ordered PbTe0.25Se0.75 in Pm-3m, no. 221 by DFT (PBEsol) => highest zone-centre vibration of the computed cell 105.0 cm⁻¹, energy of mixing from PbSe and PbTe in the Fm-3m structure 26.55 meV/atom
Ca3NAs(001) surface in Pnma, no. 62, 13.3 Å thick by SevenNet-0 (machine-learned potential) => surface energy 0.60 J/m2
WSSe in Cm, no. 8, freestanding sheet, 2 ML by rev-vdW-DF2 (remark: doubtful) => mean electron mass 0.63 m_e
GaSe, freestanding sheet by PBE+D3 => electron affinity 3.91 eV
Ga3AsSb2(11-20) surface in P3m1, no. 156, 4.2 Å thick by DFT (PBE) (remark: doubtful: it includes the strain energy of another functional's geometry) => surface energy 0.37 J/m2
ε-InSe in P-6m2, no. 187, freestanding sheet, 1 ML by PBE0@PBE => ionization energy 6.81 eV
hexagonal WSi2 in P6222, Sb substituting for Si, 5.56% Sb by DFT (PBE) => lattice constant a 4.658 Å, lattice constant c 6.720 Å, mean distance from the doped site to its 10 nearest neighbours 2.742 Å, change in volume per atom 3.126 %
TaTiSi2(100) surface in Immm, no. 71, 7.1 Å thick by DFT (PBEsol) => mean distance to the nearest neighbour 2.552 Å, distance between the film's outermost nuclei 5.370 Å, shortest distance between two atoms 2.518 Å